Simulation summary

When a Re atom occupying a Pd lattice site (site 1 of 2) in D022 Pd3Ta (1/27 substitution) is calculated with DFT-PBEsol, the electronic DOS in a window of about ±0.4 eV centered on the Fermi energy is 0.461 states/eV per atom.

We ran MS0 on MgRh2 (Fd-3m) and found that its electronic DOS in a window of about ±0.4 eV centered on the Fermi energy is 0.885 states/eV per atom.

When V3S4 (P63/m) is calculated with revTPSS, the electronic DOS in a window of about ±0.4 eV centered on the Fermi energy is 0.553 states/eV per atom.

When a Ca atom occupying a Mg lattice site (14-fold site) in AlAg4Mg3 (I4/mmm) (1/15 substitution) is calculated with DFT (LDA), the electronic DOS in a window of about ±0.4 eV centered on the Fermi energy is 0.256 states/eV per atom.

When Ag substituting for Ti in TiNb2C2 (C2/c) (1 in 6) is calculated with r2SCAN+SOC, the electronic DOS in a window of about ±0.4 eV centered on the Fermi energy is 0.441 states/eV per atom.

We ran SG4 on a Ge atom occupying an O lattice site (6-fold site) in T′-CuLa2O4 (I4/mmm) (1/20 substitution) and found that its electronic DOS in a window of about ±0.4 eV centered on the Fermi energy is 0.145 states/eV per atom.

When a Sn atom occupying a Ga lattice site in CsCl-type GaCo (1/16 substitution) is calculated with DFT-PBEsol, the electronic DOS in a window of about ±0.4 eV centered on the Fermi energy is 0.610 states/eV per atom, the spin polarization P close to the Fermi level is 11.22 %, the cell spin magnetic moment is 2.803 Bohr magnetons and the highest spin magnetic moment among all atomic sites is 0.219 Bohr magnetons.

When InTlSb4 (P6/mmm) is calculated with DFT-PBEsol (remark: doubtful), the electronic DOS in a window of about ±0.4 eV centered on the Fermi energy is 0.466 states/eV per atom.

When Al substituting for Ga in Ba2Pt5Ga4 (Fmmm) (1 in 12) is calculated with r2SCAN+SOC, the electronic DOS in a window of about ±0.4 eV centered on the Fermi energy is 0.372 states/eV per atom.

We ran N12-SX on a Zn atom occupying a Fe lattice site in FeHf5Sb2 (C2/c) (1/4 substitution) and found that its electronic DOS in a window of about ±0.4 eV centered on the Fermi energy is 0.575 states/eV per atom.

When a neutral Zr vacancy (site 2 of 5) in Hf2Zr5C3N4 (Cm) (42-atom cell) is calculated with r2SCAN+SOC, the electronic DOS in a window of about ±0.4 eV centered on the Fermi energy is 0.221 states/eV per atom.

When an In atom occupying a Sc lattice site (14-fold site) in Sc3Se (Pnma) (1/24 substitution) is calculated with DFT-r2SCAN, the electronic DOS in a window of about ±0.4 eV centered on the Fermi energy is 0.889 states/eV per atom.

We ran DFT-HSE06 on Mo5Ta4 (I4/mmm) and found that its electronic DOS in a window of about ±0.4 eV centered on the Fermi energy is 0.549 states/eV per atom.

We ran DFT-PBEsol on a C atom occupying a N lattice site in SnLa2CaN (P2/m) (1/6 substitution) and found that its electronic DOS in a window of about ±0.4 eV centered on the Fermi energy is 0.436 states/eV per atom.

When a Cd atom occupying an Ag lattice site in ZnAgPd3 (C2/m) (1/6 substitution) is calculated with DFT-HSE06 (remark: doubtful: the cells may differ in a second way, such as a distortion that only some of them made, so their differences needn't come from the stated change), the electronic DOS in a window of about ±0.4 eV centered on the Fermi energy is 0.239 states/eV per atom.

We ran MVS on Ir3VCa2 (P63/mmc) and found that its electronic DOS in a window of about ±0.4 eV centered on the Fermi energy is 0.601 states/eV per atom.